Computed values

According to GGA-PBEsol, Bi2GeO5 (Cmc21, No. 36) (+1.5% biaxial strain parallel to (100)) has a static dielectric constant κ of 31.5.

At the rVV10 level, ordered ReS0.75Se1.25 (P3m1, No. 156) shows an E_f of -0.15 eV atom⁻¹.